1. orthorhombic Cd₂ZnSeTe₂ in Imm2: HSE06@PBE calculated smallest direct gap 1.493 eV